First-principles data

Task: estimate the rev-vdW-DF2 result for the reaction MoO2(acac)* → MoO2* + acac* on Mo(110) (acac: acetylacetonate) (remark: this method puts whole depositions too far uphill).
Answer: energy change of the surface reaction, each species adsorbed on its own -0.36 eV

Task: estimate the ωB97M-V//r²SCAN+rVV10 result for the reaction O-H* + HfI4 → O-HfI3* + HI at a full inhibitor layer of butylphosphonic acid (bound by BuPO3H2 + OH* → PC4H10O3* + H2O; 3.4 per nm²), less one molecule per cell, on a-SiO₂ with a surface OH coverage of 4.1 per nm² (simulation cell cross-section 1.45 nm²) (remark: not checked against measurements; one patch of a glass that a learned potential made; the separated products may be too high; the slab has a lower form).
Answer: reaction energy to the fully separated products, referenced to the separated reactants -1.09 eV